DFT results

crystal & case & functional & remark & result \\
\hline
the gas-phase dissociative ionization e⁻ + WCl5(OH2) → WCl4(OH2) + Cl⁺ + 2 e⁻ & - & ωB97M-V//ωB97X-D3(BJ) & not checked against measurements & thermodynamic threshold (T = 0 K) 15.53 eV \\
clean strained-Si (001) surface (2×1, +3.0% in-plane strain) & reaction P (adatom) + Si (top layer) → P (top layer) + Si (adatom) (an adatom's exchange into the top layer), surface supercell of 2.51 nm² & rev-vdW-DF2//r²SCAN+rVV10 & not checked against measurements; a bare dimer is flat rather than buckled in some state; its electronic state is in doubt; on this stretched face a flat dimer may be lower & energy of reaction -0.22 eV \\